crystal  symmetry  observed  theory  remark  result
KSr2Ni2O6  P-1, No. 2  -  r2SCANh  -  theoretical minimum vertical gap between the valence and conduction bands 2.21 eV; ρ 5.04 g/cc; signed distance to the hull of all other phases (positive above) 41 meV per atom
GdAlO3 perovskite  Pnma, No. 62  shear modulus 120 GPa (perovskite, isotropic aggregate)  DFT-r2SCAN  -  rigidity modulus 123 GPa; elastic modulus 307 GPa
YInTiO5  Pnma, No. 62  -  DFT-r2SCAN  -  ρ 5.55 g/cc; cohesive energy (E_coh) 6.21 eV/atom
SrLa2Fe2O7  I4mm, No. 107  -  UppASD on a fit to orders in HSE06  -  Néel temperature used in the spin-dynamics simulation 663 K; maximum magnon frequency ν_max (T = 300 K) 20.9 THz; linewidth of the highest-frequency magnons at 300 K 1.6 THz
Co2Ni3In  R3m  -  DFT-r2SCAN  -  E_f 0.1 eV/atom
Ca2PdAs  Amm2, No. 38  -  DFT-r2SCAN  -  ρ 4.51 g/cc; cohesive energy (E_coh) 3.76 eV/atom; Fermi-level density of states 0.566 per eV per atom
CuSc2O4  P21/c, No. 14  -  DFT-r2SCAN  -  magnetic moment 0.0 μB per atom
PtMoO5  P21/c, No. 14  -  r2SCAN+rVV10  -  E_f -1.4 eV/atom
Pd3RhSe4  P2/m, No. 10  -  DFT-r2SCAN  the magnetic order is undecided  largest atom-resolved magnetic moment 0.29 μ_B; spontaneous magnetization 0.03 T; absolute spin polarisation at the Fermi level 4 %
Au3AlO4  Cccm, No. 66  -  DFT-r2SCAN  -  volume 15 Å3/atom
Sn4As2Se  R-3m, No. 166  -  r2SCAN+rVV10  -  ρ 6.36 g/cc; signed distance to the hull of all other phases (positive above) 68 meV per atom; cohesive energy (E_coh) 3.37 eV/atom; Fermi-level density of states 0.29 per eV per atom
Mg2PtAs  P63/mmc, No. 194  -  DFT-r2SCAN  -  volume 18 Å3/atom